First-principles data

compound & case & theory & remark & total energy relative to the AbA BcB configuration [meV per unit cell] & d_int (distance between the layers' facing atomic planes) [Å] & electrostatic potential difference (vacuum above minus vacuum below) [mV] \\
\hline
a bilayer of H-WSTe (S-W-Te from the bottom) with its upper layer shifted 7/12 of the cell's long diagonal from AbA AbA stacking & sites lettered from the bottom, anions in capitals, AbA BcB is at 1/3 & r2SCAN+rVV10 & not checked against measurements; rough, as the gap is nearly or fully closed & 19.63 & 3.442 & 2731.4 \\